Calculated properties

Task: estimate the TASK result for Hg3Zn5S8 (P3m1).
Answer: calculated energy band gap 1.45 eV

Q: What does DSH give for HfZrO4 (Cmmm)?
A: The calculated energy band gap is 6.26 eV.

Q: What does HSE06 give for In3NAsSb (P3m1) (+1% strain applied along the [1-100] axis)?
A: The calculated energy band gap is 0.00 eV.

Task: estimate the LDA result for B4PSb3 (R3m).
Answer: calculated energy band gap 0.55 eV